First-principles data

| compound | space group | case | measured | method | calculated bandgap [eV] |
|---|---|---|---|---|---|
| aluminum nitride (AlN) | - | +2.4% biaxial strain in the (0001) plane | unstrained AlN (2H, P63mc): band gap 6.2 eV (direct) | DFT (LDA) | 3.63 |
| rhombohedral ordered Sc0.5In0.5N | R-3m | - | - | DFT-PBE | 1.90 |
| tetragonal cadmium tin selenide (CdSnSe2) | P-4m2 | - | - | WC | 0.19 |
| HfTi3C4 | P4/mmm | - | - | DFT-r2SCAN | 0.00 |
| antifluorite Li2Se | Fm-3m | - | - | GW (G0W0@PBE) | 4.47 |
| InBPSb | R3m | - | - | LDA+SOC | 0.24 |
| 3C-SiC | F-43m | at 6 GPa | SiC (β (cubic, diamond-type), F-43m) at ambient pressure: band gap 2.2 eV | DFT-PBE | 1.36 |
| hexagonal intermetallic LaGa2 | P6/mmm | on the lattice of YGa2 | - | DFT-r2SCAN | 0.00 |